compound & symmetry & system & theory & result \\
\hline
Ti$_{2}$Se$_{3}$ & R-3c, rhombohedral & ε$_{biax}$ = +0.5% in the (0001) plane & PBEsol+DMFT & largest long-lived d-shell local moment in the paramagnetic state 0.295 Bohr magnetons; instantaneous d-shell moment (maximum over sites) 1.555 Bohr magnetons; quasi-particle mass in units of the bare band mass 1.313 \\
RbCd$_{2}$BO$_{3}$Br$_{2}$ & R32, rhombohedral & - & SevenNet-l3i5 (machine-learned potential) & elastic stiffness coefficient c$_{44}$ 4.82 GPa; VRH Poisson's ratio 0.326; longitudinal sound velocity v$_{l}$ (polycrystalline) 3.073 km/s; v$_{t}$ (polycrystal) 1.562 km/s; θ$_{D}$^el 169.6 K \\